Computed values

CaGaMg₆ [Amm2, no. 38] was studied in r2SCAN, where its gallium 4s occupation number per atom equals 1.8, its occupied Ga 4s band center relative to the Fermi level equals -5.94 eV, its gallium 4p occupation number per atom equals 3.5 and its occupied Ga 4p band center relative to the Fermi level equals -2.16 eV. Ca2Rh4Sb3As [P-4m2] was studied in r2SCAN, where its rhodium 4d occupation number per atom equals 8.5, its occupied Rh 4d band center relative to the Fermi level equals -2.77 eV, its antimony 5s occupation number per atom equals 1.6, its occupied Sb 5s band center relative to the Fermi level equals -10.28 eV, its antimony 5p occupation number per atom equals 3.5 and its occupied Sb 5p band center relative to the Fermi level equals -3.91 eV.